Simulation summary

## Cs2NaTlF6 (cesium sodium thallium fluoride) in Fm-3m, neutral Na self-interstitial, 40-atom cell
PBEsol+D3(BJ) results
remark: doubtful
total magnetization of the cell: 0.001 μ_B
largest local spin magnetic moment μ_spin: 0.000 μ_B

## intermetallic MgInAl in I4mm, neutral antisite In on the Mg sublattice, 27-atom cell, from the pure elements
r²SCAN+D3(BJ) results
remark: doubtful: it includes the strain energy of another functional's geometry
E_form: 0.22 eV

## B2 NiMn in Pm-3m, Pb substituting for Ni, 1 in 16
r²SCAN+rVV10 results
remark: doubtful
total magnetization of the cell: 75.85 μ_B

## Ga5InP4As2 in C222, substitutional Si on the Ga site (site 1 of 3), 1 in 10
LDA results
remark: doubtful: it includes the strain energy of another functional's geometry
substitution energy: 1.21 eV